Calculated properties

r2SCAN+rVV10 run on one titanium atom on free-standing monolayer 1H-WSe2 with a vacancy of one tungsten and three of its selenium neighbours (cut from the upper face), landing site when arriving from above, periodic 77-atom sheet finished: HOMO energy relative to the vacuum level on the atom's side = -5.24 eV, LUMO energy relative to the vacuum level on the atom's side = -4.71 eV
r2SCAN+rVV10 run on freestanding (100)-oriented antipolar Pbca ZrO2 thin film with a thickness of 4 cation layers, bare slab, Miller indices for a 10.1 × 5.3 × 5.1 Å cell (remark: not checked against measurements; the k-mesh can miss a band edge) finished: χ (bulk CBM, two-surface average) = 3.39 eV
r2SCAN run on nickel monoaluminide (Pm-3m, #221), free-standing 0.74 nm thick (111) film, 9 atomic planes, Al termination on each side, ordered N adsorption on the top surface at 7.1 atoms nm⁻², [10-1] transport at 300 K, from projections onto atom-centered spheres finished: ballistic conductance projected onto the N adsorbate, normalized to the total = 4.6 %, fraction of the ballistic conductance carried by layer 1 from the top (Al) = 1.8 %, fraction of the ballistic conductance carried by layer 2 from the top (Ni) = 17.2 %, fraction of the ballistic conductance carried by layer 3 from the top (Al) = 1.4 %, fraction of the ballistic conductance carried by layer 4 from the top (Ni) = 21.4 %, fraction of the ballistic conductance carried by layer 5 from the top (Al) = 2.0 %
r2SCAN with HSE06 band edges run on zinc-blende ZnSe (F-43m), interstitial Ta, in the growth that favours it most, with chemical potentials relative to the elements of -0.06 eV for Ta (remark: a lower state may be missing; not checked against measurements) finished: formation energy in the +2 charge state with the Fermi level at the valence band maximum = 1.25 eV, formation energy in the +1 charge state with the Fermi level at the valence band maximum = 3.18 eV, formation energy with the Fermi level at midgap = 3.67 eV
HSE06 + Boltzmann transport with a constant mean free path run on pyrite-type rhodium diselenide, geometry optimized at the r²SCAN level (remark: the same calculation in r2SCAN missed its lab check) finished: n_H(295 K) from the magnitude of the mean Hall coefficient = 2.69 ×10²² cm⁻³, Hall mobility per nm of mean free path at 295 K = 1.93 cm²/Vs
LAK on r2SCAN geometries run on low-density amorphous InGaZnO4 (5.53 g/cm³), H atom (neighbours Ga at 1.62 Å (which has 3 O), In at 2.11 Å (5 O); nearest O at 2.73 and 2.77 Å) at an O vacancy holding two H (charge +2; as one H on metal and a hydroxyl; the missing O was bonded to 3 In and 1 Ga; nearest metals Ga at 1.9 Å, In at 2.3 Å, In at 2.4 Å, In at 2.6 Å and In at 3.5 Å) (remark: such values missed their lab check, which had only other elements; a learned potential made the glass; includes a lasting rearrangement of the glass) finished: NQCC C_Q for ²H = 0.068 MHz, quadrupole asymmetry parameter η = 0.25
RPBE//rev-vdW-DF2 run on reaction of adsorbed NH3 with adsorbed O to form adsorbed NH2 and adsorbed OH on the (110) surface of CsCl-structured RuSi terminated by both Ru and Si finished: activation barrier with respect to the separately adsorbed reactants = 0.78 eV
HSE06 on r2SCAN geometries run on amorphous oxide with a metal composition of In:Ga:Zn = 4:2:3, Ga atom (bonded to 4 O at 1.81 to 1.87 Å), pristine, quenched model 3 (remark: such values missed their lab check; a learned potential made the glass) finished: ⁷¹Ga C_Q = 8.9 MHz
r2SCAN+rVV10 run on Si(111) with every top Si atom bearing a single H, etch step (*Si)Ge(OH)3 + HF(g) + H2O(g) → *SiH + GeF(OH)3(g) + H2O(g) (HF breaking the last Ge-Si back bond, with H2O as the proton's relay), lateral cell area of 1.15 nm² finished: zero-point correction to the activation barrier from the adsorbed state = -0.13 eV, ZPE correction to the transition-state energy (vs. separated reactants) = 0.08 eV, ZPE correction to the coadsorption energy of the two reactant molecules before reaction = 0.21 eV, zero-point energy correction to the reaction energy, from separated reactants to separated products = -0.01 eV
rev-vdW-DF2//r2SCAN+rVV10 run on a-Ta2O5 with a surface OH coverage of 4.7 per nm², reaction O-H* + MoO2Cl2 → O-MoOCl2(OH)*, lateral cell area: 1.27 nm² (remark: r2SCAN+rVV10 missed its lab check on barriers; a lower path may exist; a proton moves first, over the path's highest saddle; one patch of a glass that a learned potential made; the slab has a lower form) finished: transition-state energy of a proton's move on adsorption (relative to the separated reactants) = -0.90 eV
HSE06 run on MgO (Fm-3m), Sc on Mg's site, with the pure elements as reservoirs (remark: a hybrid suits this metal reservoir poorly; not checked against measurements) finished: formation energy with the Fermi level at midgap = -1.83 eV, lowest-formation-energy charge state at midgap = 1 e, formation energy in the +1 charge state with the Fermi level at the valence band maximum = -5.10 eV, formation energy in the 0 charge state with the Fermi level at the valence band maximum = 1.16 eV
r2SCAN+rVV10 on r2SCAN geometries run on single added Li atom in borophosphosilicate glass of composition B:P:Si = 3:2:14, E_F halfway between the valence and conduction band edges (remark: not checked against measurements; the glass is a bond-switching model) finished: stable charge state q = 1 e